Task: estimate the r2SCAN+rVV10 result for CuInO(AsO4) (space group No. 2) (remark: the magnetic order is undecided).
Answer: energy of the lowest non-ferromagnetic order relative to the ferromagnetic state -1 meV per magnetic atom

Q: What does r²SCAN give for AcPtPb (space group P63/mmc) (remark: the magnetic order is undecided)?
A: The magnetic moment is 0.2 Bohr magnetons per atom.

Q: What does r2SCAN+rVV10 give for the (0001) surface of In2S (space group P63/mmc)?
A: The WF is 4.1 eV.

Q: What does r²SCAN give for Zn2MoO5 (space group No. 14)?
A: The average volume per atom is 14 A^3/atom.

Task: estimate the r2SCAN+U result for a BeMn8SiB10O24Te2(100) slab (space group No. 81) (remark: may be polar).
Answer: γ_surf 1.0 J m-2

Task: estimate the r²SCAN result for CeMnFeB6 (space group No. 44) (nonmagnetic calculation).
Answer: modulus of rigidity (G) 189 GPa and Young modulus 453 GPa

Q: What does r2SCAN+U give for titanium(III) oxide (Ti2O3) (space group No. 60)?
A: The volumetric mass density is 4.57 g/cm^3 and the signed distance to the hull of all other phases (positive above) is 22 meV/atom.
Measurements on Ti2O3 (trigonal, R-3c) find a density of 4.6 g/cm³.

Task: estimate the r²SCAN result for a V3Mn2C4(01-13) slab (space group No. 164).
Answer: γ_surf 1.6 J m-2

Q: What does HSE06 give for Ni6CoMn8O23F (space group No. 1)?
A: The HSE06 Young's modulus is 248 GPa, the shear modulus (HSE06) is 97 GPa, the bulk modulus calculated with the HSE06 hybrid functional is 188 GPa and the E_max is 303 GPa.

Task: estimate the r²SCAN result for Ru2OsO6 (space group No. 136).
Answer: volumetric mass density 8.54 g/cm^3, signed distance to the hull of all other phases (positive above) -5 meV/atom, cohesive energy 5.36 eV per atom and density of states at the Fermi level 0.42 per eV per atom

Task: estimate the HSE06 result for Al2WO6 (space group P321).
Answer: calculated VBM–CBM gap 4.0 eV

Task: estimate the r2SCAN+rVV10 result for rock-salt SnS (space group Fm-3m).
Answer: magnetic moment 0.0 Bohr magnetons per atom

Q: What does r2SCANh give for silver tellurite (Ag2TeO3) (space group No. 14)?
A: The E_f is -0.6 eV per atom.

Q: What does r²SCAN give for Ba2CuInS4 (space group No. 21)?
A: The E_f is -1.4 eV per atom.

Q: What does r2SCAN+U give for KCo3Ru4O12 (space group No. 204)?
A: The modulus of rigidity (G) is 89 GPa and the Young modulus is 235 GPa.

Task: estimate the r²SCAN result for SrScO (space group Cmcm) (remark: the magnetic order is undecided).
Answer: maximum local magnetic moment 0.08 Bohr magnetons, magnetisation μ0M 0.01 T and magnitude of the spin polarization at the Fermi level 16 %